{"compound": "Ag₂BiTlSe₄", "space_group": "C2/m, #12", "method": "DFT (r2SCAN)", "electronic density of states near the Fermi level (within about 0.2 eV) [states/eV per atom]": 0.344}
{"compound": "PdAu₃Ga₆", "space_group": "P3m1, #156", "method": "DFT (r2SCAN)", "electronic density of states near the Fermi level (within about 0.2 eV) [states/eV per atom]": 0.298}
{"compound": "Mo₂VSi₂", "space_group": "P4/mbm, #127", "system": "lattice fixed to that of Ti₂VSi₂", "method": "revTPSS", "electronic density of states near the Fermi level (within about 0.2 eV) [states/eV per atom]": 0.881}
{"compound": "bismuth monophosphide (BiP)", "space_group": "R3̄m, #166", "system": "under 0.5 GPa", "method": "DFT (r2SCAN)", "electronic density of states near the Fermi level (within about 0.2 eV) [states/eV per atom]": 0.073, "enthalpy relative to the C2/m phase [meV atom⁻¹]": 93.09}
{"compound": "MoWPt₄", "space_group": "C2/m, #12", "system": "+1.6% (100) biaxial strain, out-of-plane dimension fixed", "method": "MGGAC", "electronic density of states near the Fermi level (within about 0.2 eV) [states/eV per atom]": 0.573}
{"compound": "L21 MnCo₂Al", "system": "under biaxial strain of +1.6% in the (110) plane", "method": "v2-sregTM", "electronic density of states near the Fermi level (within about 0.2 eV) [states/eV per atom]": 0.515, "average Fermi velocity [10⁵ m/s]": 1.669, "DOS spin polarization near EF [%]": 81.81, "maximum local spin moment [μB]": 2.628}
{"compound": "Ag8Ge", "space_group": "I4/mmm", "method": "SOGGA11", "remark": "doubtful", "electronic density of states near the Fermi level (within about 0.2 eV) [states/eV per atom]": 0.271}
{"compound": "TaTi₂C₂", "space_group": "P6₃/mmc, #194", "method": "DFT (LDA)", "electronic density of states near the Fermi level (within about 0.2 eV) [states/eV per atom]": 0.633}
{"compound": "V6WPd", "space_group": "I4/mmm", "method": "r2SCAN+D3(BJ)-ATM", "electronic density of states near the Fermi level (within about 0.2 eV) [states/eV per atom]": 0.759}
{"compound": "MoSn₂S₂Se₄", "space_group": "P3m1, #156", "system": "under 4.5 GPa", "method": "r2SCAN+rVV10", "electronic density of states near the Fermi level (within about 0.2 eV) [states/eV per atom]": 0.153}
{"compound": "Zr₆VSb₂", "space_group": "P6̄2m, #189", "method": "DFT (r2SCAN)", "electronic density of states near the Fermi level (within about 0.2 eV) [states/eV per atom]": 0.783, "modulus of rigidity (Hill average) [GPa]": 39.49, "Hill-averaged Young's modulus [GPa]": 106.0, "elastic tensor component C11 [GPa]": 159.5, "elastic tensor component C12 [GPa]": 119.3, "elastic tensor component C13 [GPa]": 78.92}
{"compound": "Pb₂SnHg₂Te₅", "space_group": "R3m, #160", "method": "N12", "electronic density of states near the Fermi level (within about 0.2 eV) [states/eV per atom]": 0.244}